## elemental silicon-I, complex of a substitutional aluminum atom and a substitutional nitrogen atom, charge -1, spin 1/2, about Cs symmetry, nucleus: Si with 4 Si at 2.33 to 2.35 Å, 2.33 Å from the atom with the most spin
PBEsol on HSE06 geometries results
spin-up minus spin-down electron count in the atom's Voronoi cell: 0.026 electrons